When Ca2Pd4ZnSn3 (space group #115) is calculated with r²SCAN, the reflectance (450 nm) is 51 %, the reflectance (550 nm) is 61 %, the reflectance (633 nm) is 69 % and the reflectance (650 nm) is 70 %.
We ran r²SCAN on ZrCoRuSi2 (space group #119) and found that its reflectance (450 nm) is 44 %, its reflectance (550 nm) is 47 %, its reflectance (633 nm) is 52 % and its reflectance (650 nm) is 53 %.
We ran r²SCAN on Y4Pt2In5 (space group #10) and found that its reflectance (450 nm) is 48 %, its reflectance (550 nm) is 54 %, its reflectance (633 nm) is 56 % and its reflectance (650 nm) is 57 %.
When Co3Ni2 (space group #166) is calculated with r²SCAN, the reflectance (450 nm) is 63 %, the reflectance (550 nm) is 65 %, the reflectance (633 nm) is 66 % and the reflectance (650 nm) is 67 %.
We ran r²SCAN on Pd5Cu4Ag (space group #123) and found that its reflectance (450 nm) is 55 %, its reflectance (550 nm) is 60 %, its reflectance (633 nm) is 62 % and its reflectance (650 nm) is 63 %.
We ran r²SCAN on Sr4Au3Zn (space group #25) and found that its reflectance (450 nm) is 40 %, its reflectance (550 nm) is 56 %, its reflectance (633 nm) is 66 % and its reflectance (650 nm) is 68 %.
We ran r²SCAN+U on Sr3AlV2O9 (space group P-3m1) and found that its reflectance (450 nm) is 27 %, its reflectance (550 nm) is 22 %, its reflectance (633 nm) is 18 % and its reflectance (650 nm) is 17 %.
When ZrTaNi2 (space group #38) is calculated with r²SCAN, the reflectance (450 nm) is 52 %, the reflectance (550 nm) is 52 %, the reflectance (633 nm) is 53 % and the reflectance (650 nm) is 53 %.
We ran r²SCAN on Ca2YPt7P3 (space group #119) and found that its reflectance (450 nm) is 46 %, its reflectance (550 nm) is 52 %, its reflectance (633 nm) is 53 % and its reflectance (650 nm) is 54 %.
We ran r²SCAN on LaAg3 (space group #63) and found that its reflectance (450 nm) is 51 %, its reflectance (550 nm) is 55 %, its reflectance (633 nm) is 63 % and its reflectance (650 nm) is 64 %.
When Ca2Cu4GeSb3 (space group P-4m2) is calculated with r²SCAN, the reflectance (450 nm) is 44 %, the reflectance (550 nm) is 39 %, the reflectance (633 nm) is 40 % and the reflectance (650 nm) is 42 %.
When LaYMg6 (space group #166) is calculated with r²SCAN, the reflectance (450 nm) is 66 %, the reflectance (550 nm) is 63 %, the reflectance (633 nm) is 56 % and the reflectance (650 nm) is 55 %.